With DFT (r2SCAN), we obtain for an O atom (bonded to 1 In, 1 Ga and 1 Zn; 3.30 Å from the defect) at interstitial H (charge -1; as H on metal; nearest metals In at 1.8 Å, Ga at 2.7 Å, Zn at 2.8 Å, Ga at 3.1 Å and In at 3.3 Å) in amorphous InGaZnO4 of low density (4.75 g/cm³) (remark: such values missed their lab check; a learned potential made the glass; usually not the lowest form at this charge) a C_Q(¹⁷O) of 5.31 MHz and an EFG tensor asymmetry of 0.29. With HSE06 ΔSCF on r2SCAN geometries, we obtain for a Ga atom (neighbours O at 1.86, 1.87, 1.87 and 1.88 Å; nearest metal Ga at 2.88 Å; 2.31 Å from the defect) at an O vacancy (charge +2; the missing O was bonded to 2 Ga and 1 Zn; nearest metals Zn at 2.2 Å, Ga at 2.3 Å, Ga at 2.3 Å, Ga at 3.0 Å and Ga at 3.2 Å) in amorphous In-Ga-Zn oxide (In:Ga:Zn = 1:2:1) (remark: not checked against measurements; a learned potential made the glass; without the cell's charged background, about 0.2 eV higher per unit of positive charge) an E_B(Ga 2p) − ⟨E_B(Ga 2p, defect-free film)⟩ of 0.61 eV. With ωB97M(2)//PBE0-D3(BJ), we obtain for the gas-phase reaction Mo(OiPr)6 + H2O → Mo(OH)(OiPr)5 + iPrOH (remark: not checked against measurements) an enthalpy of reaction at 298 K of 20.8 kJ/mol. With harmonic transition-state theory on optB88-vdW//rev-vdW-DF2, we obtain for the reaction Al(CH3)3* → Al(CH3)2* + CH3* on Al/Ni-terminated NiAl(110) precovered with 8.5 CO per nm² (in-plane cell area 0.94 nm²) (remark: the same calculation in rev-vdW-DF2 missed its lab check on clean surfaces' barriers; it may split as it lands; the barrier may be far too high, as the top wasn't joined to the reactant; no saddle, as the path falls straight to the products) a log10 k_fwd (s⁻¹) at 200 °C of 7.0, a log10 k_fwd (s⁻¹) at 300 °C of 7.6 and a log10 k_fwd (s⁻¹) at 400 °C of 7.9. With RPA+rSE@PBEsol//r2SCAN+rVV10, we obtain for MoOCl₄ adsorbate on a fluorinated m-HfO₂(1̄11) slab, 18.3 F atoms/nm² (coverage 0.76 × 10¹⁴ cm⁻², molecular state) (remark: not checked against measurements; the surface is metastable, as it has a lower form) an E_ads (negative for stable adsorption) of -0.76 eV. Calculations on F overlayer of adatoms on Al-terminated RuAl(100) (in-plane cell area 1.07 nm²) with optB88-vdW//rev-vdW-DF2 (remark: not checked against measurements; the surface itself rearranges) yield a mean formation energy per adsorbate at 11.2 per nm², against F₂(g) of -4.41 eV, a mean formation energy per adsorbate at 13.0 per nm², against F₂(g) of -4.35 eV and a mean formation energy per adsorbate at 14.9 per nm², against F₂(g) of -4.27 eV. With DD-r2SCAN, we obtain for Re_Zr in baddeleyite (ZrO₂) (spin magnetic moments of 2 and 1 μB in charge states -1 and -2, respectively, metastable in charge state -2) (remark: one charge is never the lowest (negative U)) a charge-state transition level (-2/-1) referenced to the VBM of 5.62 eV and a charge-state transition level (-2/-1) under the CBM of 0.39 eV. Calculations on V_N in cubic BN (+3 charge state, excluding phonon scattering by free carriers) with PBEsol (partly with r2SCAN force constants) + T-matrix and Boltzmann transport (remark: the same calculation in r2SCAN missed its lab check on dopants that give free carriers; the defect's scattering is probably a little low; a lower structure may have been missed; this charge state may not be the stable one) yield a threshold defect concentration (10% decrease in lattice thermal conductivity κ_lat, 300 K) of 4e+18 cm^-3 and a threshold defect concentration (50% decrease in lattice thermal conductivity κ_lat, 300 K) of 5.2e+19 cm^-3. With HSE06+rVV10 on r2SCAN+rVV10 geometries, we obtain for Li/1H-MoS₂ free-standing monolayer with a four-S vacancy cluster made of two adjacent empty columns (one Li atom) (remark: the same calculation in r2SCAN+rVV10 missed its lab check) an adsorption energy at the most stable site, relative to the isolated atom (positive = bound) of 3.19 eV, a transition-state energy relative to the isolated atom, for passage through the sheet of -1.00 eV, a most favorable site energy, adatom on the perfect sheet as reference of -1.26 eV and a transition-state energy of through-layer migration, adatom on the pristine layer as reference of 0.93 eV. Calculations on an ordered monolayer of the carboxylic acid C19H38O2 (R-COOH → RCOO* + ½ H2, R = octadecyl) on bare Ir(111) surface (grafting density 4.49 molecules/nm², 2 per simulation cell) with BEEF-vdW on rev-vdW-DF2 geometries (remark: not checked against measurements) yield a work function of the bare surface of 5.72 eV. With r2SCAN ΔSCF, we obtain for an O atom (of a hydroxyl; neighbours Ga at 1.87 Å (which has 4 O), Ga at 1.94 Å (6 O); H at 1.007 Å; 1.01 Å from the defect) at interstitial H (charge +1; as a hydroxyl; nearest metals Ga at 2.3 Å, In at 2.4 Å, Ga at 2.5 Å, Ga at 2.8 Å and In at 3.0 Å) in amorphous In-Ga-Zn oxide (In:Ga:Zn = 2:1:1) (remark: a learned potential made the glass; without the cell's charged background, about 0.2 eV higher per unit of positive charge) an E_B(O 1s) − ⟨E_B(O 1s, defect-free film)⟩ of 1.61 eV. Calculations on the reaction O-GaMe2* + H2O → O-GaMe(OH)* + CH4 (co-reactant's ligand exchange; following O-H* + GaMe3 → O-GaMe2* + CH4; the grafted Ga is bonded to one O and one OH of the surface) on hydroxylated rutile-SnO₂(110) carrying 4.7 terminal OH nm⁻² and 4.7 bridging OH nm⁻² (A = 1.29 nm² per surface cell) with r2SCAN+rVV10 (remark: this method missed its lab check on barriers; sensitive to the slab's thickness) yield a barrier height referenced to the adsorbed state of 1.28 eV, a transition-state energy relative to the separated reactants of 0.46 eV and a reverse barrier relative to an intermediate state of 2.07 eV. Calculations on NH₂⁻ formation via Nb atom loss upon electron attachment to gas-phase Nb(NH₂) with ωB97M-V//ωB97X-D3(BJ) (remark: not checked against measurements) yield a minimum energy thermochemically required for the reaction at 0 K of 3.17 eV. Calculations on an O atom (bonded to 2 Si at 1.60 to 1.67 Å with an angle of 139°; 3.3 Å from the defect's centre; 0.8 Å into the amorphous SiO2 from the Si/SiO2 interface at the channel's lower face) at a Si dangling bond (backed by three Si) (charge -1; 0.3 Å into the Si from the Si/SiO2 interface at the channel's lower face) in a stack of Al2O3/SiO2 on Si(001) with r2SCAN ΔSCF on HSE06 geometries (remark: atoms' shifts narrowly missed their lab check; one small model of the interface) yield a ΔBE (O 1s, same atom, with defect minus without) of -0.52 eV. Calculations on Ca5Ir in Pnma (r2SCAN structure, axes c < a < b) with r2SCAN + SOC yield a ballistic conductance per unit area across the (111) plane of 0.234 ×10¹⁵ S/m². Calculations on Cl_C-V_C in 4H-SiC (4H polytype, charge +2, spin 1/2, on the quasi-cubic site of C and the quasi-cubic site of C, about C1 symmetry, nucleus: Si with 4 C at 1.88 to 1.89 Å, 6.25 Å from the atom with the most spin) with PBEsol on HSE06 geometries (remark: the isotropic part lacks core polarization) yield a ²⁹Si Fermi contact term of -14.8 MHz and an axial spin-dipolar term b of the ²⁹Si A-tensor (A∥ = a_iso + 2b) of -2.27 MHz. Calculations on V_Si in Mo₅Si₃ in I4/mcm with DFT (r2SCAN) (remark: not checked against measurements) yield a migration volume ΔV_m along [001] of 2.6 Å³, a Vineyard attempt frequency along c of 2.6 THz and an unstable-mode frequency (magnitude) at the saddle point for diffusion along [001] of 5.3 THz. Calculations on gaseous HfCl2 (name: hafnium dichloride) with binary-encounter-Bethe (BEB) theory on Hartree-Fock orbitals with an ωB97M-V threshold (remark: not checked against measurements; Hartree-Fock's electronic state may differ from DFT's) yield a Maxwellian EII rate coefficient at kT_e = 2 eV of 5.6e-16 m³/s, a Maxwellian EII rate coefficient at kT_e = 3 eV of 3.6e-15 m³/s, a Maxwellian EII rate coefficient at kT_e = 5 eV of 2e-14 m³/s and a Maxwellian EII rate coefficient at kT_e = 10 eV of 8.9e-14 m³/s. Calculations on bis(cyclopentadienyl)ruthenium adsorbed on amorphous SiO2 with 4.1 OH per nm² (1.45 nm² cell, gas at 10 Pa) with transition-state theory on HSE06-D3(BJ)//r2SCAN+rVV10 (remark: not checked against measurements; one patch of a glass that a learned potential made; the slab has a lower form) yield a common logarithm of the fraction of sites occupied by the intact molecule at equilibrium at 250 °C, disregarding reactions of -3.4. With PBEsol ΔSCF on r2SCAN geometries, we obtain for F on O's site next to N on O's site in β-Ga2O3 in C2/m (charge 0, on the O site with 3 Ga at 1.84 to 1.94 Å and the O site with 4 Ga at 1.87 to 2.07 Å, atom: F with 3 Ga at 1.88 to 2.25 Å, part of the defect) (remark: such values missed their lab check, which had only other elements) a ΔE_B(F 1s) relative to F_O (q = +1) of -0.68 eV. With scalar-relativistic r2SCAN, we obtain for an isolated pair of neutral Ru and Sb atoms (lowest electronic state found, classical scattering by the repulsive part of the potential, Ru striking Sb at rest, by laboratory energy) (remark: not checked against measurements) a cross-section for nuclear stopping at an energy of 183 eV of 485 eV Å², a cross-section for nuclear stopping at an energy of 549 eV of 938 eV Å², a cross-section for nuclear stopping at an energy of 1830 eV of 1740 eV Å² and a cross-section for nuclear stopping at an energy of 5490 eV of 2860 eV Å². With HISS, we obtain for interstitial H near the interface of Si₃N₄ on the polar faces of GaN (0.0 Å into the amorphous Si3N4 from interface 2, the N face, (000-1), of GaN against Si3N4, bonded to 1 N at charge +1, bonded to 1 N at charge -1) (remark: one site in one model; shallow levels aren't counted; the defect moves or rebonds away from this site; the H stays a proton, with its electrons on the stack's own atoms) a lowest-energy charge state with the Fermi level at the GaN valence band edge of 1 e and a lowest-energy charge state with the Fermi level at the GaN CBM of -1 e. Calculations on the aqueous oxidation of the Ge-Si bond of Ge(OH)2F-SiH3 (a cluster model of SiGe) by H2O2 (3 further explicit waters, etchant at 1 mol/L, multistep oxidation) with ωB97M-V/SMD//B3LYP-D4 (remark: this method missed its lab check; no saddle was found, so a constrained structure stands in for it) yield a ΔE_elec of TS1 (Si-O formation) vs. separated reactants of -13.7 kJ/mol. Calculations on the reaction GeH4 → GeH3* + H* on clean p(2×2)-reconstructed Si₀.₅Ge₀.₅(100) surface with asymmetric dimers (10 Pa gas pressure, 1.22 nm² cell) with transition-state theory on r2SCAN+rVV10 (remark: this method missed its lab check on sticking probabilities; a by-product's leaving isn't counted; a lower path may exist; one random arrangement of the alloy; the product can fall back, so it assumes a further step that takes 1 s) yield a log10(net TOF / s⁻¹) at 150 °C, without competing reactions of 2.0, a log10(net TOF / s⁻¹) at 250 °C, without competing reactions of 1.9, a log10(net TOF / s⁻¹) at 350 °C, without competing reactions of 1.9 and a log10(net TOF / s⁻¹) at 450 °C, without competing reactions of 1.2. With r2SCAN-D4//ωB97X-D3(BJ), we obtain for gaseous InMe(dmp) (name: (3-dimethylaminopropyl)(methyl)indium) (remark: not checked against measurements) a vertical IP of 5.92 eV, an adiabatic ionisation energy of 4.97 eV, a vertical electron affinity EA_v of 0.25 eV, an electron affinity E(optimized neutral) − E(optimized anion) of 0.81 eV and a vertical detachment energy of the anion of 1.12 eV. With PBE0-D3(BJ), we obtain for the gas-phase reaction GeMe4 + HF → GeMe3F + CH4 an enthalpy of reaction at 298 K of -91.9 kJ/mol and a ΔrS(298 K, 1 bar) of 9 J/(mol K). Calculations on the reactant complex of the gas-phase protolysis Cu(acac)2 + N2H4 → Cu(NH2NH)(acac) + Hacac (doublet; Hacac: acetylacetone (enol), acac: acetylacetonate) with ωB97X-D3(BJ) yield a Cu-O bond length (bond that breaks during the reaction) of 1.94 Å, a Cu–O Mayer BO (bond cleaved in the reaction) of 1.11, a H-N bond length (bond that breaks during the reaction) of 1.02 Å, a H–N Mayer BO (bond cleaved in the reaction) of 0.98, a Cu–N distance (bond formed in the reaction) of 2.36 Å and a Cu-N Mayer bond order (bond formed by the reaction) of 0.17. Calculations on Re_Ga in hexagonal GaN (most stable geometry for each charge state) with DFT (r2SCAN) (remark: not checked against measurements) yield a charge-state transition level (+1/+2) referenced to the VBM of 1.61 eV, a pressure coefficient of the (+2/+1) transition level relative to the valence band maximum of -9 meV/GPa and a d[E_C − ε(+2/+1)]/dP of 45 meV/GPa. Calculations on the zirconium–gold neutral-atom pair in isolation (lowest-lying state found, rV(r)/(Z_1Z_2) in atomic units) with scalar-relativistic r2SCAN (remark: not checked against measurements) yield a ratio of the interatomic potential to the unscreened nuclear Coulomb repulsion at 0.35 Å of 0.0817, a ratio of the interatomic potential to the unscreened nuclear Coulomb repulsion at 0.4 Å of 0.0643, a ratio of the interatomic potential to the unscreened nuclear Coulomb repulsion at 0.45 Å of 0.0506, a ratio of the interatomic potential to the unscreened nuclear Coulomb repulsion at 0.5 Å of 0.0399, a ratio of the interatomic potential to the unscreened nuclear Coulomb repulsion at 0.6 Å of 0.0260 and a ratio of the interatomic potential to the unscreened nuclear Coulomb repulsion at 0.7 Å of 0.0176. Calculations on the monoanion [CuF₂]⁻ in water solution (linear singlet complex) with B3LYP-D4/C-PCM with no outer waters yield a max. harmonic vib. freq. of 556 1/cm. With LC-ωPBE-D3(BJ)/SMD//B3LYP-D4, we obtain for the oxidation of the Si–Si bond in the silicon cluster model Si(SiH₃)₂(OH)-SiH₃ by HO₂⁻ in aqueous solution (additional explicit waters: none, etchant: 1 mol/L, oxidation mechanism: stepwise) (remark: this method missed its lab check; the change with temperature is unreliable; with so few waters the separated reactants lie too high, so the etchant seems too reactive) a lg(k/s⁻¹) per bond from Eyring theory at 80 °C and c(etchant) = 1 mol/L of 6.1. Calculations on the hydrogen–gold neutral-atom pair in isolation (lowest-lying state found, measured from the free-atom dissociation limit) with scalar-relativistic CCSD(T) (remark: not checked against measurements) yield a pair interaction energy at an interatomic distance of 0.7 Å of 38.60 eV, a pair interaction energy at an interatomic distance of 0.8 Å of 20.65 eV, a pair interaction energy at an interatomic distance of 0.9 Å of 10.30 eV, a pair interaction energy at an interatomic distance of 1 Å of 4.200 eV, a pair interaction energy at an interatomic distance of 1.1 Å of 0.612 eV and a pair interaction energy at an interatomic distance of 1.2 Å of -1.452 eV.